First-principles data

| formula | space group | system | functional | remark | result |
|---|---|---|---|---|---|
| tetragonal ordered LaZn₂Sn₀.₅Ge₁.₅ | P4̄m2, tetragonal | neutral boron interstitial (Bᵢ), 30 atoms/cell | r2SCAN | - | density of states N(E) averaged over approximately EF ± 0.4 eV 0.285 states/eV per atom |
| LiTaCoGa | F-43m | (110) surface, 6.2 Å film | r2SCAN | - | specific surface energy 2.21 J/m2 |
| ordered GaP₀.₅As₀.₅ | - | (110)-oriented slab, ≈10-Å-thick layer | LDA | - | conduction band minimum below the vacuum level 4.48 eV |
| trigonal MgCaTeSO₈ | P3m1, trigonal | - | r2SCAN | - | E_form -1.93 eV/atom |
| rhombohedral Pt₆Fe₇ (101̄1) | R3̄m, rhombohedral | 12.2 Å slab | BEEF-vdW | - | density of states N(E) averaged over approximately EF ± 0.2 eV 0.737 states/eV per atom; spin polarization ratio near the Fermi energy -54.38 %; maximum spin magnetic moment on a single atom 3.081 μ_B |
| rhombohedral GaCu₂RuSc₄ | R3̄m, rhombohedral | - | PET-OMAD-S (machine-learned potential) | - | average volume per atom 16.8 Å³ per atom |
| tetragonal Bi₂O₂Te (bismuth oxytelluride) | I4/mmm, tetragonal | germanium-on-tellurium substitution (Ge_Te), 1-in-5 replacement | PBEsol | - | density of states N(E) averaged over approximately EF ± 0.4 eV 0.087 states/eV per atom |
| tetragonal InPt₂Sc | P4/mmm, tetragonal | - | PET-MAD-S 1.6 (machine-learned potential) | - | wavenumber of the lowest-lying optical phonon at the Brillouin zone centre (negative if imaginary) 78.31 cm-1 |
| trigonal ordered In₀.₅Ga₀.₅Te | P3̄m1, trigonal | 2D sheet, N = 2 layers | HISS | - | conduction band minimum below the vacuum level 3.80 eV |
| Ca2Al2SiGeO8F2 | C2 | - | SevenNet-l3i5 (machine-learned potential) | - | polycrystalline transverse sound velocity 4.268 km s⁻¹; θD from the mean sound velocity 625.6 K |
| hexagonal Ga₄Mg₆Ba | P6̄m2, hexagonal | neutral missing gallium atom (v_Ga) (8-fold site), 33-site supercell, all Δμ = 0 relative to the elemental phases | PBEsol | - | formation enthalpy 1.12 eV |
| hexagonal AlMo₂N | P6₃/mmc, hexagonal | neutral aluminum on the molybdenum site (Al_Mo), 32-site supercell, all Δμ = 0 relative to the elemental phases | LDA | doubtful: it includes the strain energy of another functional's geometry | formation enthalpy -0.53 eV |